r2SCAN predicts that the europium nickel hydride EuNi5H4 in Cmmm (remark: the magnetic order is undecided) has a maximum atomic magnetic moment μ_max of 6.47 μ_B, a μ_0M of 0.75 T, an absolute DOS spin polarization at E_F of 42 % and an energy by which FM order is favored over the best competing order of -4 meV per magnetic atom. PBE predicts that LiZrCo4 in F-43m has a maximum atomic magnetic moment μ_max of 1.27 μ_B, a μ_0M of 0.65 T, an absolute DOS spin polarization at E_F of 65 % and an energy by which FM order is favored over the best competing order of 24 meV per magnetic atom. r2SCAN+U+rVV10 predicts that LiMnPO4·6H2O in R3 (remark: the magnetic order is undecided) has a maximum atomic magnetic moment μ_max of 4.30 μ_B, a μ_0M of 0.00 T and an energy by which FM order is favored over the best competing order of 0.0 meV per magnetic atom. r2SCAN gives MnTcO3 in R3c a maximum atomic magnetic moment μ_max of 4.00 μ_B, a μ_0M of 0.00 T and an energy by which FM order is favored over the best competing order of -202 meV per magnetic atom. PBE gives Cs2Cr3Se4 in Fmm2 a maximum atomic magnetic moment μ_max of 3.11 μ_B, a μ_0M of 0.00 T and an energy by which FM order is favored over the best competing order of -199 meV per magnetic atom. r2SCAN predicts that Gd2Th4O11 in Cm has a maximum atomic magnetic moment μ_max of 6.86 μ_B, a μ_0M of 0.00 T and an energy by which FM order is favored over the best competing order of -1 meV per magnetic atom. PBE gives the manganese nickel arsenide MnNiAs in P63mc a maximum atomic magnetic moment μ_max of 3.61 μ_B, a μ_0M of 1.07 T, an absolute DOS spin polarization at E_F of 94 % and an energy by which FM order is favored over the best competing order of 64 meV per magnetic atom. r2SCAN gives Mn7Cl12 in R-3 a maximum atomic magnetic moment μ_max of 4.44 μ_B, a μ_0M of 0.00 T and an energy by which FM order is favored over the best competing order of -69 meV per magnetic atom. r2SCAN predicts that the yttrium manganese ruthenium germanide Y2Mn3RuGe4 in P-4m2 has a maximum atomic magnetic moment μ_max of 3.55 μ_B, a μ_0M of 0.20 T, an absolute DOS spin polarization at E_F of 15 % and an energy by which FM order is favored over the best competing order of -96 meV per magnetic atom. r2SCAN+U predicts that the iron molybdenum fluoride FeMoF6 in R-3 has a maximum atomic magnetic moment μ_max of 4.07 μ_B, a μ_0M of 0.22 T and an energy by which FM order is favored over the best competing order of -87 meV per magnetic atom. r2SCAN gives the sodium copper vanadium oxide NaCuV2O6 in Immm a maximum atomic magnetic moment μ_max of 0.49 μ_B, a μ_0M of 0.00 T and an absolute DOS spin polarization at E_F of 97 %. r2SCAN predicts that the cobalt beryllium germanide Co2BeGe2 in P-4c2 has a maximum atomic magnetic moment μ_max of 0.12 μ_B, a μ_0M of 0.00 T, an absolute DOS spin polarization at E_F of 34 % and an energy by which FM order is favored over the best competing order of 0.0 meV per magnetic atom.